Calculated properties

Calculations on a single Pt adatom on clean NiSi(010) (Pnma setting with b as the shortest axis) with transition-state theory on rev-vdW-DF2 with r2SCAN+rVV10's prefactor (remark: the same calculation in r2SCAN+rVV10 missed its lab check on barriers; probably depends on the cell's size; the thin slab distorts; the surface is metastable, as it has a lower form) yield a hopping rate per path in the second easiest direction at 25 °C of 9.5e-25 s⁻¹, a hopping rate per path in the second easiest direction at 100 °C of 2.2e-17 s⁻¹, a hopping rate per path in the second easiest direction at 250 °C of 5.4e-09 s⁻¹ and a hopping rate per path in the second easiest direction at 400 °C of 0.00024 s⁻¹.